First-principles data

zircon-type HfSiO4, Si-Si pair (Si_Hf–Si_Hf), charge +3, C1 symmetry, local vibrational mode: the highest of 4 found about its light atoms, in a phonon gap by DFT-r2SCAN (remark: its lab check passed, but had no case like this; further local modes may be missing) → mode frequency (harmonic) 759 cm^-1, harmonic frequency with ³⁰Si replacing ²⁸Si at both Si sites of the defect 755 cm^-1
In-Ga-O in the amorphous phase (In:Ga at. ratio 3:1), In atom (with a share of the trapped electrons; neighbours O at 2.06, 2.13, 2.23 and 2.27 Å; nearest metal In at 2.71 Å; 2.03 Å from the defect) at an O vacancy with one H 3.7 Å away (charge -1; as H on metal; the missing O was bonded to 2 In and 1 Ga; the metals nearest to the vacant site are In at 2.0 Å, In at 2.0 Å, In at 3.4 Å, In at 3.4 Å and In at 3.5 Å) by DFT-r2SCAN (remark: not checked against measurements; a learned potential made the glass; metals trap two of the electrons, and in HSE06 such forms are almost never as stable as charge +1; without the cell's charged background, about 0.2 eV higher per unit of positive charge; with the core hole its sign may differ) → initial-state ΔBE(In 1s) vs. the In mean in the defect-free film 0.14 eV, In 1s BE shift (initial state only, same atom, defective minus pristine) 0.16 eV
diamond (C), B-Sn pair (B_C–Sn_C), charge 0, spin 1/2, about C3v symmetry, nucleus: C with 1 B at 1.54 Å, 3 C at 1.54 to 1.55 Å and 1 Sn at 2.56 Å, 1.54 Å from the atom with the most spin, mean of 3 alike by DD-PBE0 on HSE06 geometries → ¹³C Fermi contact term a -6.42 MHz, b(¹³C) (where A∥ = a + 2b) 4.16 MHz, atomic spin population (Voronoi partitioning) 0.030 electrons
Ga-Zn-O in the amorphous phase (Ga:Zn at. ratio 1:2), O atom (neighbours Zn at 1.84 Å (which has 3 O), Zn at 1.98 Å (4 O), Zn at 2.00 Å (4 O), Zn at 2.02 Å (4 O); 3.3 Å from the defect) at an O vacancy (charge +2; the missing O was bonded to 4 Zn; nearest metals Zn at 2.4 Å, Zn at 2.5 Å, Zn at 2.7 Å, Zn at 2.8 Å and Zn at 3.2 Å) by r2SCAN ΔSCF (remark: not checked against measurements; a learned potential made the glass; without the cell's charged background, about 0.2 eV higher per unit of positive charge) → O 1s core-level binding energy shift relative to the O average in the defect-free film 0.48 eV
second TS in the Ge-Si bond-breaking reaction of the SiGe model cluster GeH(SiH3)2-SiH3 with NH2O⁻(aq), 3 further explicit waters, etchant at 1 mol/L, direct path with no adduct; at this point: Ge-O forms and H transfer by B3LYP-D4/C-PCM → Ge–Si distance to the leaving group 4.403 Å, imaginary frequency magnitude 1258 cm^-1, internuclear distance of the nascent Ge–O bond 2.442 Å, angle between the forming bond and the leaving-group bond 43 °
HBr adsorbed on GaAs(100)-(2×2), ending in As-S pairs, coverage 0.78 per nm², intact by rev-vdW-DF2//r2SCAN+rVV10 (remark: not checked against measurements) → adsorption energy (negative if bound) -0.39 eV
gaseous Me2CO, name: acetone by binary-encounter-Bethe (BEB) theory on G0W0 levels//ωB97X-D3(BJ) (remark: not checked against measurements) → total electron-impact ionization cross section at 70 eV 9.31 Å², total electron-impact ionization cross section at 100 eV 9.26 Å², total electron-impact ionization cross section at 200 eV 7.55 Å², total electron-impact ionization cross section at 500 eV 4.52 Å², total electron-impact ionization cross section at 1000 eV 2.76 Å²
HCOOH adsorbed on Ru(10-15) precovered with 1.2 dmpd per nm², 1.69 nm² cell, dmpd: 2,4-dimethylpentadienyl by r2SCAN+rVV10//rev-vdW-DF2 (remark: the same calculation in rev-vdW-DF2 missed its lab check on clean surfaces; an adsorbed state may be short-lived; the clean surface's cell may differ in width) → shift in adsorption energy vs. the clean surface (positive if weaker) 0.14 eV
H-saturated Ge(100)-2×1 (two H per dimer, one on each Ge), band of the umbrella of CH3 bonded to N (one mode per cell) at the reacting site after the step Ge-H* + Hf(NEtMe)4 → Ge-NEtMe* + HfH(NEtMe)3, 1.3 nm² cell by DFT-PBEsol (remark: not checked against measurements; the product may have lower forms) → IR intensity per cell with the field normal to the surface 0.4 km/mol
niobium nitride (Nb2N) (P-31m), Nb-site Zr (Zr_Nb) by DFT-r2SCAN → net Bader charge of zirconium 1.41 e, magnetic moment on the Zr atom 0 μ_B, Ω_rel 3.1 Å3, shortest Zr-N interatomic distance 2.21 Å
reaction SiH3CH3* → CH3* + SiH3* on Si-terminated tetragonal MoSi2(112) precovered with 3.6 (Cp) per nm², 1.65 nm² cell by harmonic transition-state theory on optB88-vdW//rev-vdW-DF2 (remark: the same calculation in rev-vdW-DF2 missed its lab check on clean surfaces' barriers; the barrier may be too high, as the path starts above the reactants' lowest state; the layer rearranges into a higher form than its reference, and a lower one may exist; the search may have missed a lower arrangement of the layer) → log10 k_fwd (s⁻¹) at 200 °C -16.8, log10 k_fwd (s⁻¹) at 300 °C -12.0, log10 k_fwd (s⁻¹) at 400 °C -8.6, log₁₀ of the reaction probability per gas-surface collision at 300 °C, without blocking by the layer -23.9
Si0.5Ge0.5(100), with OH on each dimer's Si and H on its Ge, on alternate sides of the row, etch step (*GeH)(*Si)2Si(OH) + HF(g) + H2O(g) → (*Si)2SiF(OH) + *GeH2 + H2O(g) (HF breaking the Si-Ge dimer bond, with H2O as the proton's relay), at the Si that starts bonded to O at 1.66, Si at 2.35, Si at 2.36 and Ge at 2.47 Å, whose 2.47 Å bond breaks, 1.22 nm² cell by r2SCAN+rVV10 (remark: not checked against measurements; one random arrangement of the alloy) → pre-reaction coadsorption energy of the two molecules (negative values indicate binding) -1.32 eV, reaction energy ΔEr (free reactants → free products) -1.56 eV, ΔE (separated reactants → adsorbed products) -1.89 eV, desorption energy E_des of the volatile product 0.33 eV
gas-phase dissociative ionization e⁻ + TeMe(NEt2) → TeMe⁺ + NEt2 + 2 e⁻ by CCSD(T)//ωB97X-D3(BJ) (remark: not checked against measurements) → thermochemical threshold at 0 K 10.06 eV
the aqueous cleavage of the Si-O bond of Si(OH)3-OH by acid hydrolysis with H3O⁺, 4 further explicit waters, etchant at 1 mol/L, associative path by ωB97M-V/C-PCM//B3LYP-D4 (remark: this method missed its lab check; probably too high, as the hydronium must stay beside the bond) → free energy of the pre-reaction complex with respect to the isolated reactants at 25 °C 30.5 kJ/mol, ΔG(separated reactants → intermediate adduct) at 25 °C 61.6 kJ/mol, ΔG‡ of TS2 (Si–O scission with 2 H transfers, 25 °C) measured from the separated reactants 71.9 kJ/mol, ΔG(separated reactants → product complex) at 25 °C 20.0 kJ/mol
ion-pair process e⁻ + Cr(CO)4(NH3) → [Cr(CO)4]⁻ + [NH3]⁺ + e⁻ (gas phase) by B2GP-PLYP-D3(BJ)//ωB97X-D3(BJ) (remark: not checked against measurements; spin-contaminated) → thermochemical threshold at 0 K 9.90 eV
baddeleyite (ZrO2), Nb-Y pair (Nb_Zr–Y_Zr), charge +1, spin 1/2, about C1 symmetry, nucleus: Nb with 7 O at 1.89 to 2.28 Å, part of the defect, 3.69 Å from the atom with the most spin by DD-PBE0 on HSE06 geometries (remark: transition-metal guests' couplings missed their lab check) → isotropic hyperfine parameter a(⁹³Nb) -1.99 MHz, axial part (A∥ − A_iso)/2 of the niobium-93 hyperfine tensor 0.37 MHz